Relaxed structures from a DFT study of the reaction O-H* + B(OEt)3 → O-B(OEt)2* + EtOH (first ligand exchange) on hydroxylated α-Al2O3(0001), with 15.3 bridging OH per nm²

They can include metastable forms, forms that only their symmetry keeps from distorting, and reference structures, such as a clean host or a free molecule. Many lattices were held, and may come from another functional. Learned potentials proposed many of the starting structures, and made any amorphous part.

A slab (49 Al, 1 B, 4 C, 30 H and 86 O atoms), relaxed in r2SCAN+rVV10 with the first 35 atoms held:
170
Lattice="12.5758 0 0 -6.2879 10.891 0 0 0 25" pbc="T T F"
Al 0.001 0 6
Al 8.085 1.556 6
Al 3.594 3.112 6
Al -0.897 4.668 6
Al 7.187 6.224 6
Al 2.696 7.78 6
Al -1.796 9.335 6
O 11.002 0.59 6.137
O 1.299 1.069 6.137
O 3.871 1.453 6.137
O 6.511 2.146 6.137
O 9.383 2.625 6.137
O -0.621 3.009 6.137
O 2.019 3.702 6.137
O 4.892 4.181 6.137
O 7.464 4.565 6.137
O -2.472 5.258 6.137
O 0.401 5.737 6.137
O 2.972 6.121 6.137
O 5.612 6.814 6.137
O -4.091 7.293 6.137
O -1.519 7.677 6.137
O 1.121 8.369 6.137
O 3.994 8.848 6.137
O 6.565 9.233 6.137
O -3.37 9.925 6.137
O -0.498 10.404 6.137
O 2.074 10.788 6.137
Al 5.39 1.038 7.002
Al 0.899 2.594 7.002
Al 8.984 4.149 7.002
Al 4.492 5.705 7.002
Al 0.001 7.261 7.002
Al -4.49 8.817 7.002
Al 3.594 10.373 7.002
Al 2.695 0.519 7.278
Al 10.78 2.075 7.278
Al 6.289 3.632 7.278
Al 1.798 5.187 7.28
Al -2.694 6.742 7.278
Al 5.39 8.299 7.28
Al 0.899 9.855 7.277
O 4.277 0.066 8.28
O 6.788 0.559 8.276
O 9.599 0.932 8.277
O -0.214 1.622 8.278
O 2.297 2.115 8.276
O 5.107 2.487 8.278
O 7.869 3.178 8.278
O 10.38 3.671 8.273
O 0.617 4.045 8.277
O 3.376 4.735 8.283
O 5.888 5.225 8.274
O 8.699 5.6 8.275
O -1.112 6.291 8.279
O 1.398 6.785 8.277
O 4.205 7.152 8.281
O 6.971 7.847 8.277
O -3.092 8.339 8.276
O -0.28 8.712 8.279
O 2.477 9.403 8.278
O 4.992 9.895 8.276
O -4.772 10.268 8.277
Al 8.088 1.556 9.148
Al -0.896 4.666 9.145
Al 7.184 6.222 9.147
Al -1.794 9.334 9.147
Al 0.003 -0.001 9.15
Al 3.595 3.11 9.151
Al 2.694 7.781 9.15
Al 5.391 1.038 9.606
Al 0.896 2.594 9.607
Al 8.98 4.152 9.604
Al 4.483 5.707 9.613
Al 0.001 7.261 9.607
Al -4.493 8.818 9.605
Al 3.594 10.375 9.605
O -0.626 3.235 10.449
O 3.808 8.742 10.448
O 8.363 0.124 10.458
O 11.188 0.48 10.465
O 1.113 0.965 10.463
O 3.872 1.674 10.461
O 6.698 2.033 10.463
O 9.197 2.522 10.461
O 2.205 3.582 10.468
O 4.705 4.074 10.462
O 7.462 4.789 10.457
O -2.286 5.147 10.455
O 0.221 5.641 10.468
O 2.949 6.338 10.475
O 5.803 6.701 10.453
O 8.299 7.187 10.456
O -1.518 7.903 10.459
O 1.304 8.251 10.479
O 6.567 9.461 10.458
O -3.184 9.814 10.463
O -0.68 10.299 10.465
Al 2.697 0.516 11.383
Al 10.783 2.077 11.381
Al 6.293 3.631 11.381
Al 1.795 5.164 11.402
Al -2.699 6.74 11.374
Al 5.401 8.302 11.385
Al 0.906 9.852 11.38
Al 12.556 0.024 11.721
Al 8.065 1.578 11.714
Al 3.578 3.126 11.719
Al -0.92 4.691 11.705
Al 7.162 6.246 11.715
Al 2.698 7.799 11.714
Al -1.816 9.352 11.711
O 4.253 7.326 12.503
O 6.948 0.438 12.612
H 4.827 0.602 12.637
O 9.604 1.106 12.569
O -0.42 1.55 12.622
O 2.459 1.993 12.614
H 0.328 2.175 12.643
O 5.123 2.647 12.558
O 7.663 3.097 12.623
O -2.041 3.558 12.602
H 8.415 3.716 12.642
O 0.612 4.231 12.552
O 3.179 4.643 12.624
O 6.039 5.11 12.601
H 3.929 5.266 12.633
O 8.704 5.763 12.555
O -1.337 6.213 12.608
H -0.612 6.859 12.645
O 6.779 7.772 12.617
O -2.944 8.223 12.599
H 7.54 8.379 12.636
O -0.276 8.876 12.585
O 2.282 9.329 12.606
O 5.14 9.786 12.598
H 3.043 9.937 12.621
O -4.765 10.44 12.565
O -2.212 10.873 12.625
O 1.638 6.681 12.727
H 7.386 0.147 13.418
H 2.879 1.691 13.424
H -1.618 3.285 13.422
H 0.684 4.602 13.446
H 6.431 4.834 13.434
H -2.55 7.929 13.425
H 5.504 9.469 13.429
H 9.764 1.414 13.463
H 5.307 2.903 13.462
H 8.885 6.012 13.461
H 4.291 7.464 13.454
H -0.17 9.247 13.463
H -4.612 10.714 13.47
B 1.799 6.553 14.06
O 2.805 7.223 14.735
O 0.912 5.745 14.755
H 1.143 3.129 15.144
H 3.25 9.772 15.114
H -0.374 3.718 15.849
H 4.532 8.841 15.909
C 0.713 3.701 15.972
C 1.262 5.111 15.988
C 2.595 7.911 15.963
C 3.481 9.137 15.973
H 2.351 5.105 16.105
H 1.537 8.192 16.059
H 0.831 5.685 16.817
H 2.84 7.254 16.808
H 0.944 3.189 16.91
H 3.342 9.708 16.895

A slab (49 Al, 1 B, 6 C, 36 H and 87 O atoms), relaxed in r2SCAN+rVV10 with the first 35 atoms held:
179
Lattice="12.5758 0 0 -6.2879 10.891 0 0 0 25" pbc="T T F"
Al 0.001 0 6
Al 8.085 1.556 6
Al 3.594 3.112 6
Al -0.897 4.668 6
Al 7.187 6.224 6
Al 2.696 7.78 6
Al -1.796 9.335 6
O 11.002 0.59 6.137
O 1.299 1.069 6.137
O 3.871 1.453 6.137
O 6.511 2.146 6.137
O 9.383 2.625 6.137
O -0.621 3.009 6.137
O 2.019 3.702 6.137
O 4.892 4.181 6.137
O 7.464 4.565 6.137
O -2.472 5.258 6.137
O 0.401 5.737 6.137
O 2.972 6.121 6.137
O 5.612 6.814 6.137
O -4.091 7.293 6.137
O -1.519 7.677 6.137
O 1.121 8.369 6.137
O 3.994 8.848 6.137
O 6.565 9.233 6.137
O -3.37 9.925 6.137
O -0.498 10.404 6.137
O 2.074 10.789 6.137
Al 5.391 1.038 7.002
Al 0.899 2.594 7.002
Al 8.984 4.149 7.002
Al 4.492 5.705 7.002
Al 0.001 7.261 7.002
Al -4.491 8.817 7.002
Al 3.594 10.373 7.002
Al 2.695 0.518 7.28
Al 10.78 2.073 7.28
Al 6.291 3.631 7.277
Al 1.797 5.188 7.276
Al -2.695 6.743 7.276
Al 5.39 8.299 7.281
Al 0.9 9.855 7.278
O 4.277 0.069 8.277
O 6.788 0.558 8.276
O 9.601 0.93 8.276
O -0.212 1.621 8.279
O 2.296 2.121 8.282
O 5.111 2.491 8.279
O 7.87 3.176 8.278
O 10.379 3.669 8.272
O 0.62 4.044 8.281
O 3.38 4.731 8.277
O 5.888 5.223 8.278
O 8.699 5.598 8.274
O -1.12 6.292 8.269
O 1.398 6.783 8.273
O 4.207 7.152 8.279
O 6.972 7.846 8.276
O -3.094 8.341 8.275
O -0.285 8.713 8.276
O 2.481 9.4 8.279
O 4.992 9.891 8.279
O -4.773 10.269 8.278
Al 3.601 3.112 9.14
Al -0.907 4.667 9.142
Al 7.189 6.223 9.146
Al -1.8 9.337 9.15
Al 8.091 1.55 9.151
Al 2.694 7.778 9.156
Al -6.286 10.889 9.155
Al 5.394 1.034 9.606
Al 0.898 2.594 9.611
Al 8.978 4.146 9.607
Al 4.496 5.71 9.605
Al -0.01 7.276 9.593
Al -4.495 8.818 9.609
Al 3.596 10.363 9.613
O 3.863 1.674 10.444
O 0.182 5.636 10.424
O 8.364 0.117 10.459
O 11.191 0.475 10.463
O 1.118 0.969 10.467
O 6.701 2.031 10.46
O 9.2 2.516 10.461
O -0.625 3.232 10.45
O 2.225 3.613 10.487
O 4.696 4.085 10.488
O 7.462 4.785 10.457
O -2.293 5.139 10.463
O 2.965 6.312 10.456
O 5.807 6.703 10.455
O 8.306 7.184 10.456
O -1.523 7.902 10.456
O 1.31 8.248 10.458
O 3.806 8.726 10.467
O 6.568 9.459 10.465
O -3.185 9.813 10.465
O -0.681 10.295 10.461
Al 1.726 5.211 11.304
Al 2.697 0.511 11.396
Al 10.784 2.068 11.383
Al 6.305 3.619 11.394
Al -2.689 6.737 11.381
Al 5.394 8.296 11.408
Al 0.909 9.843 11.383
Al 12.559 0.018 11.729
Al 8.068 1.571 11.721
Al 3.597 3.091 11.697
Al -0.92 4.677 11.717
Al 7.176 6.245 11.704
Al 2.686 7.782 11.739
Al -1.813 9.353 11.716
O 5.137 2.635 12.531
O 0.651 4.222 12.51
O 1.559 6.624 12.54
O 4.23 7.355 12.542
O 6.944 0.435 12.603
H 4.826 0.604 12.643
O 9.61 1.101 12.564
O -0.415 1.549 12.62
O 2.451 2.015 12.592
H 0.337 2.168 12.629
O 7.672 3.1 12.621
O -2.032 3.55 12.612
H 8.428 3.713 12.645
O 6.031 5.12 12.579
H 4.134 5.207 12.611
O 8.708 5.762 12.56
O -1.313 6.207 12.613
H -0.561 6.827 12.617
O 6.783 7.764 12.612
O -2.937 8.218 12.603
H 7.536 8.382 12.64
O -0.274 8.868 12.562
O 2.261 9.307 12.625
O 5.136 9.789 12.592
O -4.761 10.441 12.572
O -2.213 10.876 12.619
H 3.033 9.901 12.662
O 3.347 4.642 12.816
H 7.339 0.149 13.432
H -1.621 3.257 13.431
H 0.864 4.442 13.435
H 6.362 4.836 13.436
H 1.716 6.312 13.443
H 4.382 7.041 13.444
H -2.538 7.932 13.43
H 9.774 1.363 13.47
H 2.827 1.844 13.463
H 5.161 2.813 13.478
H 8.864 6.023 13.469
H -0.103 9.131 13.467
H 5.421 9.467 13.451
H -4.599 10.712 13.477
B 3.291 4.655 14.392
O 1.899 4.954 14.719
O 3.758 3.355 14.814
O 4.144 5.751 14.818
H 6.404 7.125 14.871
H 3.764 0.757 15.243
H -0.119 6.594 15.162
H 5.863 4.703 15.343
H 1.368 7.555 15.296
C 5.224 5.525 15.704
H 2.118 2.594 15.815
C 0.758 6.789 15.787
C 6.023 6.801 15.845
C 3.203 2.722 15.953
C 1.56 5.517 15.982
C 3.882 1.382 16.135
H 4.954 1.518 16.303
H 5.395 7.599 16.252
H 0.976 4.777 16.546
H 2.473 5.731 16.55
H 6.868 6.65 16.524
H 4.847 5.198 16.686
H 0.421 7.18 16.752
H 3.341 3.343 16.852
H 3.462 0.848 16.992

A slab (49 Al, 1 B, 6 C, 36 H and 87 O atoms), relaxed in r2SCAN+rVV10 with the first 35 atoms held:
179
Lattice="12.5758 0 0 -6.2879 10.891 0 0 0 25" pbc="T T F"
Al 0.001 0 6
Al 8.085 1.556 6
Al 3.594 3.112 6
Al -0.897 4.668 6
Al 7.187 6.224 6
Al 2.696 7.78 6
Al -1.796 9.335 6
O 11.002 0.59 6.137
O 1.299 1.069 6.137
O 3.871 1.453 6.137
O 6.511 2.146 6.137
O 9.383 2.625 6.137
O -0.621 3.009 6.137
O 2.019 3.702 6.137
O 4.892 4.181 6.137
O 7.464 4.565 6.137
O -2.472 5.258 6.137
O 0.401 5.737 6.137
O 2.972 6.121 6.137
O 5.612 6.814 6.137
O -4.091 7.293 6.137
O -1.519 7.677 6.137
O 1.121 8.369 6.137
O 3.994 8.848 6.137
O 6.565 9.233 6.137
O -3.37 9.925 6.137
O -0.498 10.404 6.137
O 2.074 10.789 6.137
Al 5.391 1.038 7.002
Al 0.899 2.594 7.002
Al 8.984 4.149 7.002
Al 4.492 5.705 7.002
Al 0.001 7.261 7.002
Al -4.491 8.817 7.002
Al 3.594 10.373 7.002
Al 2.695 0.518 7.28
Al 10.78 2.074 7.28
Al 6.29 3.63 7.277
Al 1.797 5.187 7.277
Al -2.694 6.743 7.277
Al 5.389 8.3 7.28
Al 0.9 9.854 7.278
O 4.277 0.067 8.279
O 6.788 0.559 8.276
O 9.599 0.932 8.276
O -0.213 1.623 8.279
O 2.296 2.119 8.283
O 5.109 2.488 8.276
O 7.869 3.177 8.278
O 10.38 3.67 8.275
O 0.619 4.042 8.281
O 3.375 4.73 8.278
O 5.886 5.224 8.276
O 8.697 5.598 8.273
O -1.116 6.29 8.274
O 1.399 6.78 8.275
O 4.205 7.151 8.278
O 6.97 7.847 8.276
O -3.093 8.34 8.275
O -0.282 8.711 8.274
O 2.482 9.402 8.276
O 4.992 9.893 8.277
O -4.773 10.269 8.278
Al 3.599 3.11 9.143
Al -0.9 4.667 9.145
Al 7.185 6.224 9.143
Al 2.694 7.78 9.15
Al -1.793 9.334 9.149
Al 0.001 0.001 9.155
Al 8.089 1.552 9.152
Al 5.393 1.034 9.607
Al 0.894 2.595 9.613
Al 8.976 4.148 9.605
Al 4.488 5.705 9.604
Al 0 7.264 9.602
Al -4.492 8.82 9.605
Al 3.594 10.369 9.61
O 0.198 5.624 10.444
O 8.308 7.184 10.448
O 1.315 8.255 10.447
O 8.364 0.121 10.459
O 11.19 0.48 10.459
O 1.113 0.968 10.469
O 3.864 1.673 10.45
O 6.695 2.034 10.463
O 9.194 2.519 10.461
O -0.627 3.231 10.461
O 2.204 3.597 10.499
O 4.691 4.077 10.466
O 7.458 4.791 10.457
O -2.295 5.145 10.459
O 2.97 6.315 10.47
O 5.796 6.704 10.46
O -1.516 7.903 10.457
O 3.809 8.729 10.46
O 6.568 9.463 10.457
O -3.182 9.811 10.465
O -0.678 10.297 10.463
Al 2.692 0.51 11.382
Al 10.777 2.068 11.383
Al 6.286 3.633 11.388
Al 1.757 5.189 11.378
Al -2.688 6.746 11.378
Al 5.402 8.31 11.396
Al 0.917 9.842 11.382
Al 12.547 0.013 11.732
Al 8.059 1.582 11.723
Al 3.588 3.107 11.699
Al -0.941 4.682 11.71
Al 7.189 6.248 11.699
Al 2.695 7.775 11.716
Al -1.807 9.357 11.717
O 5.125 2.655 12.545
O 1.524 6.664 12.529
O 6.952 0.431 12.608
H 4.839 0.602 12.637
O 9.602 1.103 12.559
O -0.429 1.54 12.629
O 2.473 1.985 12.627
O 7.653 3.111 12.62
O 10.52 3.551 12.604
O 0.591 4.227 12.582
O 6.012 5.154 12.569
O 8.715 5.768 12.558
O -1.319 6.214 12.613
H 4.513 6.399 12.574
H -0.561 6.826 12.609
O 4.236 7.333 12.615
O 6.788 7.767 12.586
O -2.934 8.225 12.602
H 7.526 8.399 12.621
O -0.267 8.877 12.564
O 2.29 9.296 12.617
O 5.121 9.774 12.573
H 3.053 9.904 12.642
O -4.765 10.438 12.566
O -2.207 10.88 12.623
H 0.321 2.159 12.662
H 8.408 3.725 12.65
O 3.162 4.593 12.721
H 7.36 0.149 13.432
H 2.926 1.639 13.402
H 5.195 2.988 13.447
H -1.649 3.267 13.427
H 1.711 6.432 13.448
H -2.537 7.933 13.428
H 9.79 1.34 13.468
H 0.696 4.569 13.474
H 6.259 4.883 13.457
H 8.867 6.035 13.466
H -0.101 9.15 13.467
H 5.296 9.507 13.488
H -4.632 10.708 13.476
B 3.239 4.681 14.058
H 4.62 7.855 14.189
O 4.302 4.096 14.729
O 2.235 5.346 14.75
H 6.263 6.739 14.911
H -5.031 8.836 14.896
O 4.885 8.278 15.044
H 2.067 8.011 15.058
H 4.593 1.553 15.47
C 5.972 7.547 15.594
H 0.611 7.201 15.697
C 7.157 8.458 15.845
H 6.049 2.482 15.854
C 1.674 7.391 15.87
C 2.437 6.091 15.968
C 5.009 2.308 16.143
C 4.219 3.596 16.069
H 3.505 6.29 16.099
H 3.17 3.428 16.338
H 7.96 7.92 16.361
H 5.651 7.087 16.544
H 6.857 9.305 16.469
H 4.631 4.344 16.756
H 2.081 5.484 16.807
H 1.783 7.952 16.802
H 4.994 1.911 17.161

A slab (49 Al, 1 B, 4 C, 30 H and 86 O atoms), relaxed in r2SCAN+rVV10 with the first 35 atoms held:
170
Lattice="12.5758 0 0 -6.2879 10.891 0 0 0 25" pbc="T T F"
Al 0.001 0 6
Al 8.085 1.556 6
Al 3.594 3.112 6
Al -0.897 4.668 6
Al 7.187 6.224 6
Al 2.696 7.78 6
Al -1.796 9.335 6
O 11.002 0.59 6.137
O 1.299 1.069 6.137
O 3.871 1.453 6.137
O 6.511 2.146 6.137
O 9.383 2.625 6.137
O -0.621 3.009 6.137
O 2.019 3.702 6.137
O 4.892 4.181 6.137
O 7.464 4.565 6.137
O -2.472 5.258 6.137
O 0.401 5.737 6.137
O 2.972 6.121 6.137
O 5.612 6.814 6.137
O -4.091 7.293 6.137
O -1.519 7.677 6.137
O 1.121 8.369 6.137
O 3.994 8.848 6.137
O 6.565 9.233 6.137
O -3.37 9.925 6.137
O -0.498 10.404 6.137
O 2.074 10.789 6.137
Al 5.391 1.038 7.002
Al 0.899 2.594 7.002
Al 8.984 4.149 7.002
Al 4.492 5.705 7.002
Al 0.001 7.261 7.002
Al -4.491 8.817 7.002
Al 3.594 10.373 7.002
Al 2.695 0.518 7.279
Al 10.78 2.074 7.279
Al 6.29 3.631 7.277
Al 1.797 5.187 7.278
Al -2.694 6.743 7.277
Al 5.389 8.299 7.28
Al 0.9 9.854 7.277
O 4.277 0.067 8.278
O 6.788 0.559 8.276
O 9.6 0.932 8.277
O -0.214 1.623 8.281
O 2.295 2.119 8.283
O 5.109 2.488 8.276
O 7.869 3.178 8.278
O 10.381 3.671 8.275
O 0.619 4.042 8.282
O 3.375 4.73 8.277
O 5.886 5.224 8.277
O 8.698 5.599 8.275
O -1.115 6.29 8.274
O 1.399 6.78 8.275
O 4.206 7.151 8.279
O 6.97 7.847 8.277
O -3.093 8.339 8.274
O -0.282 8.711 8.274
O 2.481 9.402 8.275
O 4.992 9.894 8.276
O -4.773 10.269 8.279
Al 3.6 3.111 9.141
Al -0.899 4.667 9.145
Al 7.185 6.223 9.147
Al -1.793 9.333 9.146
Al 8.089 1.553 9.151
Al 2.694 7.78 9.153
Al -6.288 10.89 9.155
Al 5.395 1.035 9.605
Al 0.895 2.595 9.613
Al 8.975 4.149 9.605
Al 4.488 5.707 9.608
Al 0.002 7.263 9.602
Al -4.495 8.819 9.606
Al 3.593 10.369 9.609
O 3.864 1.672 10.446
O 0.198 5.625 10.447
O 8.363 0.122 10.458
O 11.187 0.477 10.466
O 1.112 0.967 10.468
O 6.696 2.035 10.461
O 9.195 2.521 10.462
O -0.625 3.231 10.463
O 2.203 3.597 10.501
O 4.691 4.077 10.466
O 7.459 4.791 10.459
O -2.294 5.145 10.459
O 2.967 6.314 10.467
O 5.799 6.704 10.461
O 8.306 7.187 10.452
O -1.515 7.902 10.456
O 1.315 8.253 10.451
O 3.806 8.735 10.456
O 6.566 9.46 10.46
O -3.181 9.811 10.463
O -0.678 10.297 10.461
Al 2.694 0.508 11.376
Al 10.777 2.068 11.384
Al 6.287 3.635 11.39
Al 1.76 5.192 11.378
Al -2.689 6.745 11.376
Al 5.391 8.301 11.401
Al 0.917 9.841 11.379
Al 12.552 0.013 11.73
Al 8.057 1.582 11.72
Al 3.59 3.104 11.696
Al -0.939 4.683 11.709
Al 7.184 6.253 11.708
Al 2.704 7.774 11.724
Al -1.807 9.355 11.713
O 5.129 2.648 12.535
O 1.53 6.661 12.538
O 6.95 0.431 12.609
H 4.839 0.601 12.63
O 9.598 1.105 12.566
O -0.426 1.539 12.63
O 2.473 1.981 12.621
O 7.654 3.109 12.621
O 10.524 3.55 12.607
H 8.408 3.725 12.648
O 0.593 4.23 12.589
O 6.014 5.151 12.575
O 8.716 5.767 12.558
O -1.318 6.213 12.614
H 4.525 6.441 12.628
H -0.559 6.825 12.612
O 4.236 7.368 12.61
O 6.789 7.773 12.606
O -2.932 8.224 12.602
H 7.537 8.394 12.627
O -0.269 8.877 12.566
O 2.284 9.303 12.616
O 5.123 9.777 12.587
H 3.051 9.903 12.645
O -4.761 10.433 12.561
O -2.206 10.878 12.622
H 0.325 2.158 12.658
O 3.165 4.584 12.726
H 7.373 0.142 13.423
H 2.93 1.637 13.395
H 5.198 2.973 13.44
H -1.635 3.262 13.424
H -2.523 7.924 13.418
H 5.401 9.405 13.428
H 9.764 1.375 13.469
H 0.683 4.592 13.474
H 6.281 4.893 13.461
H 8.867 6.04 13.463
H 1.746 6.434 13.453
H -0.111 9.175 13.462
H -4.607 10.689 13.47
B 3.271 4.67 14.057
O 4.298 4.018 14.726
O 2.331 5.405 14.773
H 2.484 8.074 14.962
H 4.385 1.43 15.376
H 0.982 7.477 15.699
H 5.906 2.229 15.791
C 2.067 7.543 15.824
C 2.665 6.16 15.949
C 4.169 3.478 16.044
H 3.755 6.218 16.047
C 4.854 2.129 16.075
H 3.108 3.387 16.307
H 2.273 8.122 16.729
H 4.637 4.163 16.761
H 2.268 5.634 16.825
H 4.805 1.7 17.079
